First-principles data

SOGGA predicts that a neutral Ba monovacancy (V_Ba) in cubic As1 Ba2 (Fm3̄m) (24-atom host supercell, As-rich regime) (remark: doubtful: it includes the strain energy of another functional's geometry) has a formation energy of -0.3 eV.
TPSSh gives a neutral Ta monovacancy (v_Ta) (site 2 of 2) in hexagonal N4 Ta3 V1 (P6̄m2) (32-atom supercell) a maximum local spin moment of 0.181 Bohr magnetons.
optB88-vdW predicts that the neutral La self-interstitial (Laᵢ) in cubic La1 Pd7 (Fm3̄m) (32-atom supercell) has a DOS near E_F (about ±0.4 eV) of 0.643 states/eV per atom.
DFT (PBEsol) predicts that the (110) surface of cubic Ir1 Ti1 V2 (F4̄3m) (6.4 Å thin film) has a DOS near E_F (about ±0.2 eV) of 1.333 states/eV per atom.
HISS gives the (010) surface of monoclinic K1 Rb1 Se5 (Cm) (12.6 Å thin film) (remark: doubtful: the cells may differ in a second way, such as a distortion that only some of them made, so their differences needn't come from the stated change) an E_vac − E_CBM of 3.0 eV.
AM05 predicts that Pt substituting for Ni in Ti2MnIr2NiAl2 (P-4m2) (1 in 4) has a DOS near E_F (about ±0.4 eV) of 0.446 states/eV per atom.
HSE06 hybrid DFT predicts that the (101̄0) surface of trigonal Ag3 In1 Mg2 (P3̄m1) (4.1 Å thin film) has a DOS near E_F (about ±0.2 eV) of 0.320 states/eV per atom.
r²SCAN+rVV10 gives monoclinic Cr1 Ga1 Se3 (P2₁/m) (remark: doubtful) an average electron effective mass of 1.76 m_e.
PET-OMat-S (machine-learned potential) predicts that the (110) surface of cubic Bi1 La1 Ni1 (F4̄3m) (9.4 Å thin film) has an E_surf of 0.8 J/m2.
DFT (PBEsol) predicts that rhombohedral Cs1 O2 Tl1 (R3̄m) has a computed VBM–CBM gap of 1.1 eV.
HSE06 hybrid DFT predicts that a neutral Al-on-Ti antisite defect (Al_Ti) (next to 6 Al, 4 Pd and 4 Ti) in rhombohedral Al2 Pd2 Ti3 (R3̄m) (28-atom supercell, referenced to the pure elements) (remark: doubtful: it includes the strain energy of another functional's geometry) has a formation energy of 0.1 eV.
HSE06 hybrid DFT gives the (100) surface of orthorhombic As2 Sc3 Se1 (Immm) (7.6 Å thin film) a work function φ of 3.6 eV.
HSE06 hybrid DFT gives orthorhombic N1 O1 V16 (Cmmm) a computed VBM–CBM gap of 0.0 eV.
PET-OMAD-S+D3(BJ) (machine-learned potential) predicts that an isolated sheet of monoclinic S3 Te1 W2 (C2/m) (layer number N = 1) has a cleavage energy E_cl of 0.9 J/m2.
r²SCAN+D3(BJ) predicts that an isolated sheet of trigonal Cl2 P1 Rh1 (P3m1) (layer number N = 1) has a cleavage energy E_cl of 0.3 J/m2.
DFT-LDA gives the (100) surface of orthorhombic AgAlS₂ (silver thioaluminate) (Pna2₁) (6.6 Å thin film) an ionization potential of 5.9 eV.